{"compound": "SrAsH", "space_group": "R3m", "method": "evGW@r2SCAN", "calculated widest gap near the Fermi level [eV]": 1.771, "calculated gap between filled and empty levels [eV]": 1.771}
{"compound": "ordered Ga0.75Al0.25Se", "space_group": "P63mc, No. 186", "system": "V(Se)^{0} center (site 3 of 4), relative to the pure elements, supercell of 48 atoms", "method": "rVV10", "formation energy [eV]": 2.7}
{"compound": "K4W2OCl10", "space_group": "Fmmm, No. 69", "system": "S(Cl) center (3-fold site), 1 out of 20", "method": "DFT (PBEsol)", "remark": "doubtful: it relaxed to a cell whose proportions differ from the given one's by over 8%", "density of states within about 0.4 eV of the Fermi level [states/eV per atom]": 0.543}
{"compound": "(010)-oriented Hf4RhPd surface", "space_group": "Cmmm, No. 65", "system": "10.5-Å-thick slab", "method": "DFT (r2SCAN)", "mean distance to the nearest neighbour [Å]": 2.759, "distance between the film's outermost nuclei [Å]": 8.439, "shortest distance between two atoms [Å]": 2.670}